Rb2Pb2USe6 (space group C2/m)
functional: r2SCAN+rVV10
energy above the convex hull: 50 meV atom⁻¹
cohesive energy per atom: 3.83 eV per atom
calculated density: 5.75 g/cm^3
formation energy with SOC: -1.072 eV per atom

Ba2TiSi2O8 (space group P4bm)
functional: r2SCAN+SOC
r²SCAN energy gap with spin-orbit interaction: 4.39 eV

Sr(VO)2(PO4)2 (space group Fdd2, no. 43)
functional: r2SCAN+U
c-axis hole effective mass: 3.6 m0
hole eff. mass (b direction): 4.7 m0
hole effective mass along a: 12 m0

MgZn2Al6 (space group C2/m)
functional: r²SCAN
imaginary part of the dielectric constant due to interband transitions at 3 eV: 7.7
imaginary part of the dielectric constant due to interband transitions at 5 eV: 1.4

ErAl2Ge2 (space group P-3m1)
functional: r²SCAN
colour parameter L*: 73
CIE 1976 a* coordinate: 0.00
CIE b*: -2
C* (CIELAB color): 2

K2TlYF6 (space group R3, no. 146)
functional: r²SCAN
mean Bader effective charge QB of K: 0.90 e
mean Bader effective charge QB of Tl: 0.88 e
mean Bader effective charge QB of Y: 2.36 e
mean Bader effective charge QB of F: -0.84 e

CaBi2NpO8 (space group Cmmm, no. 65), 237Np Mössbauer parameters
functional: r²SCAN
isomer shift at Np nuclei (NpAl2 standard): -59 mm/s

TiVGaN (space group P-3m1, no. 164)
functional: r²SCAN
imaginary part of the dielectric constant due to interband transitions at 3 eV: 18
imaginary part of the dielectric constant due to interband transitions at 5 eV: 15

K3ScSb2 (space group Ibam, no. 72)
functional: r2SCAN+rVV10
3p orbital population per K atom (occupied states): 6.0
barycentre of the filled part of the K 3p band referenced to the valence band edge Ev: -14.71 eV
3d orbital population per Sc atom (occupied states): 1.7
barycentre of the filled part of the Sc 3d band referenced to the valence band edge Ev: -1.06 eV
5s orbital population per Sb atom (occupied states): 1.7
barycentre of the filled part of the Sb 5s band referenced to the valence band edge Ev: -7.99 eV

Ag3ReCl7 (space group Cm)
functional: r2SCAN+rVV10
volume per atom: 23.9 Å³/atom

MgIn2GeO6 (space group R3, no. 146)
functional: r²SCAN
r2SCAN band gap without spin-orbit coupling: 2.77 eV

Na3Np2VN6 (space group C2/m)
functional: HSE
theoretical band gap: 1.41 eV